Simulation summary

bare RuAl(110), surface Ru atom (bonded to 6 Al and 4 Ru, and to N of the adsorbate; 0.2 Å above the adsorbate-free surface's top heavy atom) beside intact adsorbed SiH3(NMe2), coverage 1.00 per nm²
functional: r2SCAN+rVV10
remark: at best metastable, as a reacted form is lower
smallest bond length d(Ru–Al): 2.58 Å
longest Ru–Al bond length: 2.71 Å
min. Ru-Ru bond distance: 3.00 Å
longest Ru-Ru bond distance: 3.13 Å
Ru–N(ads) bond length: 2.31 Å